formula; symmetry; case; theory; result
monoclinic GeO2 (0 0 1); P2_1/c; 9.6 Å film; r2SCAN; surface formation energy 1.40 J m-2
tetragonal BaCaSb; P4/nmm; -; HSE06; near-Fermi-level density of states (DOS, window half-width ≈ 0.4 eV) 1.053 states/eV per atom